Computed values

| crystal | symmetry | system | functional | remark | result |
|---|---|---|---|---|---|
| polar orthorhombic (Pca21) ZrO2 with Al on 6.25% of the cation sites and W on 3.12% of the cation sites | - | stress-free, one quasi-random Zr29Al2WO64 cell | r2SCAN+rVV10 | not checked against measurements; uncertain, as one strain is very soft | VRH bulk modulus 182 GPa; polycrystalline shear modulus in the Hill approximation 89 GPa |
| Mo(110), with half a layer of O in threefold hollows (2×1) | - | C atom (in C2H5; bonded to 3 H and C) of reacted AlEt3 (split into C4H10Al (on O) and C2H5 (on Mo)), coverage 0.89 per nm² | r2SCAN ΔSCF on r2SCAN+rVV10 geometries | its lab check passed, but had no case like this; other products may be lower | E$_B$(C 1s) (E$_F$ = 0, calibrated to one experimental line) 284.18 eV |
| baddeleyite (zirconium(IV) oxide) | - | Sn substituting for Zr, charge 0, atom: O with 1 Sn at 2.10 Å and 3 Zr at 2.20 to 2.33 Å, 2.1 Å from the defect | PBEsol ΔSCF on r2SCAN geometries | such values missed their lab check | O 1s binding energy shift with respect to the corresponding site in the pristine bulk 0.10 eV; O 1s BE shift referenced to the mean over O sites in the pristine host 0.32 eV |
| H-covered Si(110) | - | reaction GeH3(g) + H* → GeH4(g) (abstraction by a radical) at a surface Si atom, 1.25 nm² cell | rev-vdW-DF2//r2SCAN+rVV10 | r2SCAN+rVV10 missed its lab check on barriers; no saddle was found | maximum uphill energy along the full pathway through desorption, from any state to any later one 0.16 eV |
| aqueous equilibrium [SiO2(OH)2]²⁻ + C2H5NO2 + H2O ⇌ [Si(C2H4NO2)(OH)5]²⁻ | - | ligand, in any protonation state: glycinate | r2SCAN-D4/SMD//B3LYP-D4 with no outer waters | not checked against measurements, and ωB97M-V/SMD's mean absolute error on binding constants is 8.1 log units | log10(K$_{eq}$) at T = 25 °C -0.7 |
| HfO2 | Pca21 | N on O's site, on the 4a site with 3 Hf + 1 O neighbours at a mean 2.21 Å | r2SCAN with HSE06 band edges | this method missed its lab check on levels | E$_{ZPL}$ (electron capture, initial charge 0) 3.76 eV; Franck–Condon shift for electron capture at charge 0 1.08 eV; mean energy of the phonons coupled to electron capture by a center of charge 0 52 meV; Huang–Rhys factor (lower bound) for electron capture in the 0 charge state 20.9; configuration-coordinate crossing-point barrier for electron capture by the 0 charge state 1.67 eV; luminescence band width at room temperature for capture of an electron by the defect with charge 0 0.64 eV |
| amorphous InGaZnO4 | - | O atom (bonded to 3 Ga and 1 Zn; 3.28 Å from the defect) at an O vacancy holding one H (charge +1; as H on metal; the missing O was bonded to 2 In and 1 Zn; nearest metals In at 2.1 Å, In at 2.1 Å, Zn at 2.3 Å, Ga at 2.9 Å and Zn at 3.1 Å) | DFT (r2SCAN) | not checked against measurements; a learned potential made the glass; the structure isn't a minimum in HSE06; without the cell's charged background, about 0.2 eV higher per unit of positive charge; with the core hole its sign may differ | initial-state O 1s binding energy relative to the average for oxygen in the defect-free film 0.69 eV; initial-state chemical shift of the O 1s XPS binding energy from the same atom's defect-free value 0.08 eV |
| bare Ir(111) | - | reaction AlHMe2 → AlMe2* + H* (dissociative adsorption), 1.02 nm² cell | r2SCAN+rVV10 | not checked against measurements; other bonds change too | energy change on going from the separated reactants to the product -3.90 eV |
| the reaction 3/4 WSi2(s) + WOF4(g) → 1/2 SiO2(s) + 7/4 W(s) + SiF4(g) | - | - | rev-vdW-DF2 | this method missed its lab check, putting depositions too far uphill | reaction energy (electronic) -4.08 eV; Δ$_r$G at 200 °C, p$_i$ = 1 bar for every gas -3.86 eV; Δ$_r$G at 300 °C, p$_i$ = 1 bar for every gas -3.82 eV; Δ$_r$G at 400 °C, p$_i$ = 1 bar for every gas -3.79 eV |
| cation–anion codoped Pca2₁ HfO$_2$ (La on 12.5% of cation sites, F on 6.25% of anion sites) | - | stress-free, one quasi-random Hf28La4O60F4 cell, lowest unconstrained path found for polarization reversal in 32 formula units | HSE06 on r2SCAN+rVV10 geometries | - | theoretical E$_{gap}$ (at the transition state) 6.0 eV |
| SiMe2Cl2 adsorbed on α-quartz SiO2(0001) with 9.7 geminal silanols per nm² | - | coverage 0.70 per nm², intact | HSE06-D3//r2SCAN+rVV10 | the same calculation in r2SCAN+rVV10 missed its lab check | energy of adsorption, negative when adsorption is favorable -0.40 eV |
| a-Al$_2$O$_3$ (7.2 OH/nm²) | - | reaction O-[C4H12NSi]* + MoF6 → O-MoF5* + [C4H12NSi]F at a full inhibitor layer of bis(dimethylamino)dimethylsilane (bound by SiMe2(NMe2)2 + H* → SiC4H12N* + C2H7N; 1.8 per nm²), 1.11 nm² cell | r2SCAN+rVV10 | not checked against measurements; an unconfirmed saddle; one patch of a glass that a learned potential made; the slab has a lower form | TS energy relative to separated reactants -0.31 eV |
| one K atom on free-standing graphene with a divacancy whose 4 rim atoms each carry one H | - | at the transition state for passing through | r2SCAN+rVV10 | the spin state depends on the k-mesh | Hirshfeld magnetic moment of K 0.02 μ_B; spin moment of the whole cell (N↑ − N↓) 1 μ_B |
| In$_2$O$_3$ in the amorphous phase | - | O atom (bonded to 4 In; 3.28 Å from the defect) at an O vacancy holding one H (charge +1; as H on metal; the missing O was bonded to 4 In; nearest metals In at 1.8 Å, In at 2.6 Å, In at 2.6 Å, In at 3.6 Å and In at 3.6 Å) | DFT (r2SCAN) | such values missed their lab check; a learned potential made the glass; includes a lasting rearrangement of the glass | ¹⁷O quadrupolar coupling constant C_Q -1.75 MHz; asymmetry parameter η of the electric field gradient tensor 0.83 |
| amorphous La2Si2O7 | - | reaction Si-O + H2O → Si-OH + H-O of one molecule with one Si-O bond, at one 1.61 Å bond picked for a low transition state, with the attacked Si bonded to 4 O, and the leaving O to 1 Si and 2 La at angles of 115° and 144° to the bond | PBE0-D3(BJ) on r2SCAN+rVV10 geometries | a learned potential made the glass; the attacked bond doesn't fully break | theoretical Γ-point electronic gap of the cell in the reaction's final state 6.69 eV |
| As on Ga's site near the interface of Al2O3 on As-terminated In0.5Ga0.5As(001) | - | 8.3 Å into the In0.5Ga0.5As from interface 1, the upper As-terminated (001) face of In0.5Ga0.5As against Al2O3 | TASK | one site in one model; the same calculation in HSE06 missed its lab check | E$_t$ − E$_v$ (+2/+1), In$_{0.5}$Ga$_{0.5}$As 0.18 eV; E$_t$ − E$_v$ (+1/0), In$_{0.5}$Ga$_{0.5}$As 0.45 eV |
| dissociative electron attachment to gas-phase Ga(OH)$_3$ producing Ga(OH)$_2$⁻ and OH | - | - | PBE0-D3(BJ)//ωB97X-D3(BJ) | not checked against measurements | 0 K thermochemical threshold energy 2.22 eV |
| gaseous MnF | - | name: manganese monofluoride | PBE0-D3(BJ)//ωB97X-D3(BJ) | not checked against measurements | VIE 8.19 eV; adiabatic ionization potential 8.06 eV; vertical electron affinity EA_v 1.00 eV; electron affinity (adiabatic) 1.03 eV; vertical detachment energy of the anion 1.07 eV |
| Ti impurity at the (10-13) symmetric tilt boundary with [1-210] tilt axis in hexagonal close-packed Ru | - | one solute atom per 0.67 nm² | RPBE | only its sign in r2SCAN was checked against measurements | Rice-Wang change in work of separation per solute atom, solute at its most stable site on either fracture surface (negative if embrittling) -0.09 eV |
| monoclinic P21/c Hf$_{0.5}$Zr$_{0.5}$O$_2$ with 12.5% cation-site Lu doping and 3.12% of O sites vacant for charge compensation | - | stress-free, one quasi-random Hf14Zr14Lu4O62 cell | r2SCAN+rVV10 | not checked against measurements | average high-frequency dielectric constant ε$_∞$ 4.57 |
| non-crystalline In–Ga–Zn oxide with [In]:[Ga]:[Zn] = 1:1:4 | - | O atom (neighbours Ga at 1.84 Å (which has 4 O), Zn at 1.99 Å (4 O), Zn at 2.02 Å (4 O)), defect-free, quenched sample 1, 1 eV broadening, energy scale calibrated to ZnO's measured peak | r2SCAN with half a core hole | such values missed their lab check; a learned potential made the glass | E$_{onset}$ (O K-edge, σ = 0.25 Mb) 531.74 eV; normalized first moment of the O K-edge XAS spectrum over 528–548 eV 538.98 eV; X-ray absorption peak energy E$_p$ (O K edge, 1st of 4 peaks) 534.3 eV; hν at the 2nd of 4 O K-edge absorption maxima 536.9 eV; oxygen K-edge NEXAFS peak position (3rd peak out of 4) 538.9 eV; O K-edge XAS peak position (4th of 4 peaks) 542.8 eV |
| F-43m GaAs host with silicon incorporated at 3.7% of the gallium lattice positions (8.1×10²⁰ cm⁻³) | - | periodic array of neutral dopants, at the undoped r2SCAN lattice, no spin-orbit coupling | TASK on r2SCAN geometries | the same calculation in HSE06 missed its lab check; the sampled k-points may miss some valleys | increase in the absorption threshold energy on adding the same number of electrons to the undoped host in jellium 0.741 eV; Drude effective mass of the pure host with as many conduction electrons on a homogeneous positive background 0.213 mₑ; unscreened plasma energy ħω_p of the undoped host at the same electron density in jellium 2.29 eV |
| SiCl4 adsorbed on bare Pt(111) | - | coverage 0.94 per nm², reacted: split into SiCl3 (on Pt) and Cl (on Pt), 1 Si-Cl bond opened | r2SCAN+rVV10 | this method missed its lab check; other products may be lower | reactive adsorption energy E$_{ads}$ vs. gas-phase adsorbate (more negative = stronger binding) -1.83 eV |
| the reaction MoO(NH)Cl4* → MoOCl4* + NH* on Mo/N-terminated β-Mo2N(001) | - | - | harmonic transition-state theory on rev-vdW-DF2 | this method missed its lab check on barriers | 200 °C forward rate constant, log10(k/s⁻¹) 7.5; 300 °C forward rate constant, log10(k/s⁻¹) 8.4; 400 °C forward rate constant, log10(k/s⁻¹) 9.0; log10 of the reverse rate constant in s⁻¹ at 300 °C, per site at unit coverages -11.7 |